Relaxed structures from a DFT study of the ligand transfer F* + Sn(acac)2 → acac* + SnF(acac), which hands acac to a top Al atom (originally bonded to 6 F) on α-AlF3(01-12) at its sixfold site

They can include metastable forms and reference structures, such as a clean host or a free molecule. Learned potentials proposed many of the starting structures, and made any amorphous part.

A slab (Al48C10F144H14O4Sn), relaxed in r2SCAN+rVV10 with the first 56 atoms held:
221
Lattice="13.872 0 0 0.5614 13.8607 0 0 0 30" pbc="T T F"
F 6.68 0.451 6
F 13.616 0.451 6.001
F 3.353 3.916 6
F 10.285 3.914 6.001
F 6.958 7.379 6.001
F 13.898 7.383 6
F 3.633 10.847 6
F 10.57 10.849 6
F 1.965 0.369 7.363
F 8.901 0.369 7.363
F 3.991 1.794 7.396
F 10.927 1.794 7.397
F 5.574 3.834 7.363
F 12.509 3.834 7.362
F 0.663 5.26 7.395
F 7.6 5.259 7.396
F 2.246 7.3 7.363
F 9.181 7.299 7.362
F 4.272 8.725 7.396
F 11.207 8.725 7.395
F 5.854 10.765 7.363
F 12.791 10.765 7.363
F 0.944 12.19 7.396
F 7.88 12.19 7.396
Al 0.153 0.141 7.579
Al 7.089 0.141 7.579
Al 3.762 3.606 7.579
Al 10.697 3.606 7.58
Al 0.434 7.072 7.579
Al 7.37 7.071 7.579
Al 4.042 10.536 7.579
Al 10.978 10.537 7.579
Al 3.605 0.18 7.966
Al 10.541 0.18 7.967
Al 0.277 3.646 7.966
Al 7.214 3.645 7.967
Al 3.886 7.111 7.966
Al 10.822 7.111 7.965
Al 0.559 10.576 7.966
Al 7.494 10.576 7.966
F 6.93 1.913 8.076
F 13.866 1.913 8.076
F 2.002 3.298 8.083
F 8.938 3.297 8.086
F 3.603 5.378 8.076
F 10.539 5.378 8.075
F 5.611 6.763 8.085
F 12.546 6.763 8.082
F 7.211 8.843 8.075
F 14.147 8.843 8.077
F 2.283 10.227 8.084
F 9.219 10.228 8.083
F 3.883 12.308 8.076
F 10.819 12.308 8.077
F 5.891 13.693 8.084
F 12.827 13.693 8.084
F 4.143 3.343 9.421
F 0.816 6.803 9.419
F 7.747 6.805 9.418
F 4.416 10.271 9.424
F 11.363 10.254 9.41
F 1.104 13.727 9.414
F 11.062 3.359 9.462
F 8.005 13.757 9.463
F 3.31 0.607 9.619
F 10.229 0.61 9.608
F 6.917 4.055 9.621
F 13.837 4.081 9.61
F 3.564 7.54 9.613
F 10.502 7.52 9.615
F 7.171 10.993 9.613
F 14.113 11.004 9.614
F 12.405 0.593 10.848
F 11.509 12.397 10.84
F 0.685 2.018 10.862
F 2.133 4.077 10.857
F 9.076 4.064 10.936
F 4.27 5.492 10.884
F 11.21 5.474 10.945
F 5.727 7.541 10.871
F 12.671 7.524 10.86
F 0.942 8.95 10.879
F 7.876 8.942 10.869
F 2.405 10.996 10.879
F 9.343 10.982 10.861
F 4.554 12.415 10.889
F 5.462 0.603 10.953
F 7.605 2.012 10.95
Al 0.277 0.281 11.122
Al 3.881 3.748 11.134
Al 0.547 7.207 11.128
Al 7.481 7.208 11.131
Al 4.16 10.678 11.137
Al 11.094 10.671 11.116
Al 7.219 0.27 11.232
Al 10.823 3.727 11.226
Al 10.689 0.264 11.326
Al 0.424 3.747 11.334
Al 4.018 7.22 11.346
Al 10.953 7.207 11.342
Al 0.691 10.68 11.344
Al 7.628 10.669 11.344
Al 3.745 0.289 11.359
Al 7.353 3.748 11.36
F 10.445 2.01 11.631
F 3.48 2.055 11.614
F 5.588 3.436 11.611
F 12.564 3.4 11.613
F 7.085 5.521 11.593
F 14.045 5.511 11.62
F 2.263 6.897 11.615
F 9.198 6.898 11.617
F 3.763 8.981 11.616
F 10.71 8.977 11.597
F 5.87 10.344 11.614
F 12.812 10.352 11.612
F 7.379 12.412 11.623
F 14.32 12.443 11.617
F 2.546 13.819 11.602
F 9.516 13.773 11.599
F 13.847 0.761 12.861
F 3.554 4.22 12.873
F 7.158 7.67 12.871
F 14.103 7.683 12.867
F 3.841 11.143 12.878
F 10.778 11.141 12.851
F 6.969 0.653 12.975
F 0.867 3.477 13.05
F 10.58 4.121 12.98
F 11.713 13.796 13.022
F 4.065 0.018 13.085
F 7.719 3.553 13.07
F 4.402 6.954 13.072
F 11.364 6.994 13.055
F 8.015 10.35 13.059
F 1.08 10.401 13.07
F 9.126 0.666 14.257
F 12.729 4.16 14.318
F 11.253 2.084 14.379
F 4.24 2.17 14.444
F 5.701 4.168 14.432
F 2.387 7.607 14.404
F 9.319 7.629 14.396
F 4.528 9.09 14.428
F 11.498 9.088 14.421
F 5.995 11.035 14.436
F 12.936 11.044 14.407
F 1.224 12.545 14.389
F 8.177 12.476 14.354
Al 0.371 0.427 14.503
F 2.107 0.651 14.493
Al 3.973 3.904 14.517
F 0.958 5.636 14.464
F 7.872 5.644 14.482
Al 0.649 7.375 14.507
Al 7.575 7.367 14.516
Al 4.252 10.829 14.523
Al 11.188 10.817 14.489
Al 7.39 0.376 14.744
Al 10.982 3.833 14.735
Al 10.811 0.398 14.799
Al 3.901 0.405 14.922
Al 0.545 3.869 14.853
Al 7.488 3.863 14.897
Al 4.148 7.344 14.904
Al 11.075 7.347 14.861
Al 0.827 10.813 14.893
Al 7.775 10.803 14.882
F 5.64 0.054 15.039
F 7.109 2.121 15.016
F 10.754 5.597 15.04
F 12.63 0.067 15.093
F 0.222 2.078 15.115
F 9.255 3.539 15.074
F 2.337 3.582 15.117
F 3.813 5.552 15.13
F 5.941 7.046 15.102
F 12.899 7.041 15.094
F 0.514 9.013 15.144
F 7.443 9.001 15.138
F 2.618 10.496 15.109
F 9.583 10.469 15.098
F 11.069 12.456 15.107
F 4.106 12.456 15.156
O 7.889 0.168 16.444
F 11.456 3.624 16.43
O 10.518 0.735 16.509
F 3.637 0.801 16.529
F 7.184 4.237 16.507
F 0.254 4.252 16.494
F 3.837 7.748 16.495
F 10.823 7.716 16.482
F 7.503 11.159 16.498
F 0.515 11.252 16.482
C 10.474 0.128 17.642
H 12.807 12.829 17.702
C 8.573 13.761 17.672
Sn 12.192 5.115 17.863
H 6.876 12.6 18.092
H 12.466 0.65 18.159
H 6.056 0.467 18.251
C 9.842 13.665 18.274
C 12.354 13.658 18.26
H 7.999 3.355 18.366
C 7.328 13.525 18.456
O 10.249 4.657 18.649
O 12.834 3.555 19.138
C 9.874 3.625 19.299
H 9.89 13.292 19.288
H 12.267 13.363 19.304
C 8.4 3.415 19.382
H 7.517 13.447 19.525
H 7.936 4.296 19.83
C 10.75 2.738 19.948
C 12.139 2.788 19.902
H 8.138 2.526 19.951
H 13.706 1.374 20.208
H 10.303 1.969 20.563
C 12.955 1.905 20.794
H 12.345 1.197 21.35
H 13.498 2.539 21.5

A slab (Al48C10F144H14O4Sn), relaxed in r2SCAN+rVV10 with the first 56 atoms held:
221
Lattice="13.872 0 0 0.5614 13.8607 0 0 0 30" pbc="T T F"
F 6.68 0.451 6
F 13.616 0.451 6.001
F 3.353 3.916 6
F 10.285 3.914 6.001
F 6.958 7.379 6.001
F 13.898 7.383 6
F 3.633 10.847 6
F 10.57 10.849 6
F 1.965 0.369 7.363
F 8.901 0.369 7.363
F 3.991 1.794 7.396
F 10.927 1.794 7.397
F 5.574 3.834 7.363
F 12.509 3.834 7.362
F 0.663 5.26 7.395
F 7.6 5.259 7.396
F 2.246 7.3 7.363
F 9.181 7.299 7.362
F 4.272 8.725 7.396
F 11.207 8.725 7.395
F 5.854 10.765 7.363
F 12.791 10.765 7.363
F 0.944 12.19 7.396
F 7.88 12.19 7.396
Al 0.153 0.141 7.579
Al 7.089 0.141 7.579
Al 3.762 3.606 7.579
Al 10.697 3.606 7.58
Al 0.434 7.072 7.579
Al 7.37 7.071 7.579
Al 4.042 10.536 7.579
Al 10.978 10.537 7.579
Al 3.605 0.18 7.966
Al 10.541 0.18 7.967
Al 0.277 3.646 7.966
Al 7.214 3.645 7.967
Al 3.886 7.111 7.966
Al 10.822 7.111 7.965
Al 0.559 10.576 7.966
Al 7.494 10.576 7.966
F 6.93 1.913 8.076
F 13.866 1.913 8.076
F 2.002 3.298 8.083
F 8.938 3.297 8.086
F 3.603 5.378 8.076
F 10.539 5.378 8.075
F 5.611 6.763 8.085
F 12.546 6.763 8.082
F 7.211 8.843 8.075
F 14.147 8.843 8.077
F 2.283 10.227 8.084
F 9.219 10.228 8.083
F 3.883 12.308 8.076
F 10.819 12.308 8.077
F 5.891 13.693 8.084
F 12.827 13.693 8.084
F 4.143 3.341 9.419
F 0.815 6.803 9.421
F 7.747 6.803 9.416
F 4.417 10.269 9.422
F 11.361 10.258 9.413
F 1.103 13.726 9.414
F 11.06 3.361 9.463
F 8.007 13.757 9.461
F 3.31 0.607 9.618
F 10.233 0.605 9.611
F 6.921 4.057 9.621
F 13.842 4.077 9.612
F 3.561 7.54 9.613
F 10.499 7.523 9.612
F 7.172 10.996 9.612
F 14.111 11 9.614
F 5.463 0.602 10.949
F 12.406 0.592 10.853
F 0.687 2.014 10.867
F 7.608 2.013 10.945
F 2.135 4.074 10.864
F 9.078 4.065 10.946
F 4.271 5.491 10.879
F 11.208 5.477 10.948
F 5.725 7.538 10.866
F 12.67 7.526 10.86
F 0.942 8.947 10.882
F 7.875 8.943 10.862
F 2.404 10.992 10.877
F 9.343 10.987 10.866
F 4.554 12.412 10.886
F 11.51 12.397 10.853
Al 0.278 0.278 11.123
Al 3.883 3.746 11.132
Al 0.547 7.204 11.132
Al 7.479 7.209 11.127
Al 4.159 10.676 11.135
Al 11.093 10.672 11.121
Al 7.221 0.271 11.228
Al 10.826 3.727 11.227
Al 10.691 0.265 11.335
Al 0.425 3.743 11.34
Al 4.016 7.217 11.345
Al 10.951 7.212 11.335
Al 0.69 10.677 11.344
Al 7.628 10.67 11.344
Al 3.746 0.286 11.357
Al 7.355 3.748 11.361
F 10.444 2.01 11.632
F 3.483 2.052 11.616
F 5.591 3.432 11.607
F 12.565 3.397 11.61
F 7.085 5.522 11.595
F 14.042 5.508 11.618
F 2.264 6.893 11.614
F 9.195 6.901 11.616
F 3.764 8.978 11.617
F 10.705 8.98 11.595
F 5.869 10.344 11.612
F 12.81 10.349 11.614
F 7.378 12.414 11.623
F 14.321 12.438 11.614
F 2.549 13.814 11.601
F 9.516 13.774 11.601
F 13.849 0.745 12.864
F 3.575 4.223 12.869
F 7.146 7.678 12.862
F 14.11 7.674 12.873
F 3.835 11.138 12.876
F 10.779 11.134 12.865
F 6.968 0.668 12.97
F 10.596 4.114 12.981
F 11.364 7.021 13.048
F 11.713 13.804 13.034
F 4.072 0.005 13.082
F 0.855 3.475 13.055
F 7.705 3.547 13.075
F 4.395 6.953 13.074
F 8.017 10.34 13.056
F 1.073 10.399 13.071
F 9.136 0.68 14.246
F 8.172 12.474 14.315
F 11.275 2.093 14.409
F 4.264 2.156 14.421
F 12.726 4.153 14.362
F 2.38 7.597 14.429
F 9.314 7.651 14.366
F 4.525 9.083 14.444
F 5.991 11.029 14.408
F 12.929 11.051 14.418
F 1.222 12.533 14.403
Al 0.369 0.412 14.507
F 2.111 0.631 14.493
Al 3.983 3.891 14.511
F 5.71 4.164 14.47
F 0.949 5.626 14.462
F 7.878 5.652 14.465
Al 0.635 7.357 14.521
Al 7.571 7.373 14.504
F 11.483 9.101 14.493
Al 4.25 10.824 14.519
Al 11.18 10.838 14.51
Al 7.398 0.371 14.726
Al 10.992 3.837 14.742
Al 10.811 0.406 14.822
Al 11.065 7.351 14.845
Al 3.908 0.399 14.914
Al 0.554 3.853 14.876
Al 7.497 3.863 14.903
Al 4.144 7.335 14.908
Al 0.824 10.801 14.894
Al 7.765 10.812 14.875
F 5.65 0.051 15.041
F 7.12 2.117 15.046
F 10.722 5.605 14.996
F 12.626 0.055 15.102
F 0.223 2.056 15.109
F 9.26 3.529 15.051
F 2.358 3.552 15.087
F 3.811 5.541 15.131
F 5.941 7.041 15.099
F 12.869 7.046 15.077
F 0.501 9.005 15.133
F 7.44 9.003 15.139
F 2.618 10.487 15.102
F 9.57 10.489 15.111
F 11.061 12.474 15.134
F 4.115 12.449 15.162
O 7.962 0.098 16.394
F 3.654 0.809 16.521
O 10.553 0.797 16.519
F 11.353 3.738 16.491
F 0.34 4.197 16.502
F 7.259 4.275 16.515
F 10.727 7.626 16.485
F 3.847 7.721 16.51
F 0.532 11.203 16.493
F 7.468 11.178 16.484
H 1.511 6.335 17.034
H 0.714 7.857 17.549
C 7.965 0.119 17.658
C 10.387 0.622 17.774
O 12.685 6.258 17.825
C 1.072 6.881 17.878
H 5.908 0.546 17.957
Sn 10.843 5.263 18.007
H 6.919 12.722 18.13
H 12.128 1.699 18.302
C 9.162 0.328 18.366
C 13.812 6.052 18.396
C 7.237 13.743 18.363
H 12.852 13.807 18.394
C 11.618 0.783 18.606
H 1.876 7.012 18.599
H 6.757 0.011 19.439
H 9.128 0.273 19.444
O 11.909 4.066 19.416
C 14.04 5.124 19.414
H 11.402 0.813 19.671
C 13.119 4.174 19.842
H 1.163 5.079 19.832
H 13.643 2.185 20.345
C 13.527 3.147 20.851
H 0.596 3.398 21.335
H 12.739 3.028 21.595

A slab (Al48C5F143H7O2), relaxed in r2SCAN+rVV10 with the first 56 atoms held:
205
Lattice="13.872 0 0 0.5614 13.8607 0 0 0 30" pbc="T T F"
F 6.68 0.451 6
F 13.616 0.451 6.001
F 3.353 3.916 6
F 10.285 3.914 6.001
F 6.958 7.379 6.001
F 13.898 7.383 6
F 3.633 10.847 6
F 10.57 10.849 6
F 1.965 0.369 7.363
F 8.901 0.369 7.363
F 3.991 1.794 7.396
F 10.927 1.794 7.397
F 5.574 3.834 7.363
F 12.509 3.834 7.362
F 0.663 5.26 7.395
F 7.6 5.259 7.396
F 2.246 7.3 7.363
F 9.181 7.299 7.362
F 4.272 8.725 7.396
F 11.207 8.725 7.395
F 5.854 10.765 7.363
F 12.791 10.765 7.363
F 0.944 12.19 7.396
F 7.88 12.19 7.396
Al 0.153 0.141 7.579
Al 7.089 0.141 7.579
Al 3.762 3.606 7.579
Al 10.697 3.606 7.58
Al 0.434 7.072 7.579
Al 7.37 7.071 7.579
Al 4.042 10.536 7.579
Al 10.978 10.537 7.579
Al 3.605 0.18 7.966
Al 10.541 0.18 7.967
Al 0.277 3.646 7.966
Al 7.214 3.645 7.967
Al 3.886 7.111 7.966
Al 10.822 7.111 7.965
Al 0.559 10.576 7.966
Al 7.494 10.576 7.966
F 6.93 1.913 8.076
F 13.866 1.913 8.076
F 2.002 3.298 8.083
F 8.938 3.297 8.086
F 3.603 5.378 8.076
F 10.539 5.378 8.075
F 5.611 6.763 8.085
F 12.546 6.763 8.082
F 7.211 8.843 8.075
F 14.147 8.843 8.077
F 2.283 10.227 8.084
F 9.219 10.228 8.083
F 3.883 12.308 8.076
F 10.819 12.308 8.077
F 5.891 13.693 8.084
F 12.827 13.693 8.084
F 4.137 3.343 9.425
F 11.081 3.338 9.421
F 0.811 6.805 9.424
F 7.748 6.8 9.417
F 4.417 10.27 9.423
F 11.362 10.261 9.417
F 1.1 13.733 9.417
F 8.009 13.756 9.463
F 3.313 0.605 9.62
F 10.236 0.612 9.612
F 6.899 4.051 9.618
F 13.834 4.074 9.614
F 3.568 7.534 9.615
F 10.509 7.533 9.615
F 7.177 10.992 9.613
F 14.117 11.001 9.615
F 12.405 0.603 10.857
F 0.671 2.022 10.877
F 7.606 2.009 10.944
F 2.126 4.071 10.876
F 9.068 4.058 10.868
F 4.269 5.485 10.887
F 11.21 5.479 10.884
F 5.732 7.53 10.875
F 12.672 7.527 10.879
F 0.945 8.948 10.884
F 7.882 8.936 10.864
F 2.408 10.994 10.881
F 9.349 10.98 10.866
F 4.557 12.412 10.888
F 11.513 12.405 10.861
F 5.465 0.6 10.953
Al 0.278 0.28 11.129
Al 3.879 3.743 11.142
Al 10.814 3.736 11.136
Al 0.551 7.209 11.139
Al 7.486 7.204 11.132
Al 4.164 10.674 11.14
Al 11.099 10.672 11.128
Al 7.221 0.266 11.232
Al 10.692 0.273 11.338
Al 0.415 3.75 11.347
Al 10.957 7.208 11.349
Al 0.695 10.679 11.349
Al 7.633 10.664 11.345
Al 3.748 0.283 11.362
Al 7.351 3.741 11.355
Al 4.02 7.214 11.351
F 3.483 2.05 11.616
F 10.444 2.037 11.619
F 5.592 3.431 11.619
F 12.535 3.424 11.612
F 7.097 5.511 11.595
F 14.036 5.512 11.618
F 2.265 6.891 11.616
F 9.205 6.886 11.611
F 3.768 8.975 11.614
F 10.715 8.973 11.616
F 5.875 10.339 11.609
F 12.815 10.35 11.613
F 7.386 12.409 11.622
F 14.318 12.442 11.614
F 2.549 13.818 11.6
F 9.521 13.784 11.604
F 13.852 0.752 12.869
F 3.555 4.211 12.878
F 10.505 4.199 12.875
F 7.174 7.662 12.869
F 14.113 7.676 12.881
F 3.849 11.136 12.878
F 10.789 11.151 12.862
F 6.977 0.658 12.974
F 11.716 13.858 13.043
F 4.073 0.011 13.085
F 0.803 3.485 13.072
F 7.758 3.538 13.065
F 4.402 6.943 13.074
F 11.352 6.93 13.069
F 8.025 10.339 13.053
F 1.079 10.401 13.072
F 9.142 0.684 14.258
F 8.185 12.467 14.324
F 4.247 2.159 14.444
F 5.708 4.146 14.409
F 12.655 4.119 14.403
F 0.925 5.619 14.442
F 7.877 5.621 14.445
F 2.388 7.575 14.43
F 9.335 7.57 14.4
F 4.533 9.076 14.418
F 11.493 9.075 14.382
F 6.005 11.019 14.422
F 12.939 11.035 14.424
F 1.217 12.539 14.391
Al 0.376 0.417 14.514
F 2.114 0.635 14.496
F 11.227 2.153 14.476
Al 3.974 3.892 14.524
Al 10.912 3.895 14.523
Al 0.646 7.359 14.529
Al 7.587 7.351 14.518
Al 4.262 10.815 14.524
Al 11.196 10.81 14.502
Al 7.401 0.361 14.739
Al 3.908 0.393 14.928
Al 10.804 0.397 14.852
Al 0.542 3.867 14.908
Al 7.474 3.862 14.899
Al 4.157 7.332 14.915
Al 11.091 7.341 14.901
Al 0.834 10.803 14.906
Al 7.784 10.796 14.877
F 5.654 0.055 15.042
F 7.145 2.117 15.025
F 12.62 0.082 15.091
F 0.225 2.065 15.118
F 2.339 3.573 15.107
F 9.297 3.566 15.111
F 3.833 5.538 15.139
F 10.793 5.539 15.139
F 5.956 7.029 15.095
F 12.892 7.038 15.109
F 0.521 9.005 15.144
F 7.468 8.988 15.125
F 2.627 10.488 15.101
F 9.59 10.466 15.098
F 11.071 12.462 15.12
F 4.124 12.445 15.154
O 7.965 0.114 16.406
F 3.649 0.793 16.53
O 10.572 0.796 16.549
F 0.224 4.245 16.5
F 7.196 4.263 16.496
F 3.871 7.75 16.501
F 10.798 7.78 16.48
F 7.505 11.155 16.486
F 0.536 11.251 16.487
C 8.567 13.849 17.664
C 10.449 0.382 17.768
H 5.969 0.452 18.027
H 6.946 12.612 18.135
H 12.939 13.452 18.117
C 9.237 0.038 18.345
C 7.291 13.618 18.39
H 12.225 1.304 18.485
C 11.713 0.342 18.559
H 9.795 13.68 19.403
H 7.403 13.707 19.467
H 11.546 0.092 19.604
